Calculated properties

Task: estimate the rev-vdW-DF2 result for ScSb3Se4Te2 (Cm) (-2% uniaxial strain along [010]).
Answer: direction-averaged hole mass mh (harmonic mean) 0.364 m_e, energy relative to the unstrained structure 2.398 meV/atom and stress along the uniaxial loading direction (positive for tension) -1.331 GPa

Task: estimate the r2SCAN result for NiPtF6 (P312) (remark: doubtful).
Answer: direction-averaged hole mass mh (harmonic mean) 6.456 m_e

Task: estimate the r2SCAN+D3(BJ) result for C10H10Cl4N2Pt (C2/m) (remark: doubtful).
Answer: direction-averaged hole mass mh (harmonic mean) 5.110 m_e

Q: What does r2SCAN give for Ca2Ag8BiSb (P-4m2) (+6.75% shear strain between [100] and [001])?
A: The average nearest-neighbour interatomic distance is 2.912 Å, the shortest center-to-vertex distance in the Bi coordination polyhedron is 3.227 Å and the largest Bi–ligand distance in the first coordination shell is 3.596 Å.

Task: estimate the PBEsol result for Zr2TiCu3 (P4/mmm).
Answer: DOS within ~0.2 eV of EF 1.226 states/eV per atom, degree of spin polarisation around EF 2.76 %, modulus of rigidity (Hill average) 27.21 GPa, isotropic Young's modulus in the Voigt–Reuss–Hill (VRH) scheme 76.45 GPa, stiffness matrix element C11 149.8 GPa and stiffness matrix element C12 117.3 GPa

Task: estimate the r2SCAN+rVV10 result for a sheet of ZrSnS2Se2 (isotropic in-plane strain of -0.5%) (remark: doubtful).
Answer: E_vac − E_VBM 6.41 eV

Q: What does r2SCAN give for MgAg2ZrSe4 (I-4) (on the lattice of MgAg2TiSe4)?
A: The direction-averaged hole mass mh (harmonic mean) is 1.056 m_e.

Q: What does LDA give for K2SnAs2 (Ibam) (+1.6% uniaxial strain parallel to [010])?
A: The calculated lowest direct band-gap energy E_dir is 0.864 eV.